r2SCAN+rVV10 gives La1 Pd1 Sn1 [F-43m, no. 216] a formation energy of -0.87 eV per atom. PBE gives Ga1 Ge11 Mn12 Tm2 [P6mm, no. 183] a formation energy of -0.30 eV per atom.